Calculated properties

## ZrN in Fm-3m, dissolved Si, rich limits set by the pure elements or spontaneous vacancies, ignoring other compounds
r²SCAN results
remark: this method missed its lab check
equilibrium Ea for Zr-vacancy-assisted diffusion from the ground-state site, Zr-rich: 7.98 eV
equilibrium activation energy for diffusion by the N vacancy mechanism, relative to its most stable site (Zr-rich limit): 3.18 eV
equilibrium activation energy for diffusion by the Zr vacancy mechanism, relative to its most stable site (N-rich limit): 3.28 eV
equilibrium Ea for N-vacancy-assisted diffusion from the ground-state site, N-rich: 7.35 eV

## ZrC in Fm3̄m, no. 225, solute Cu atoms, rich limits set by the pure elements or spontaneous vacancies, ignoring other compounds
r²SCAN results
remark: this method missed its lab check; this route is in doubt
equilibrium Ea for Zr-vacancy-assisted diffusion from the ground-state site, Zr-rich: 12.45 eV
equilibrium activation energy for diffusion by the Zr vacancy mechanism, relative to its most stable site (C-rich limit): 9.02 eV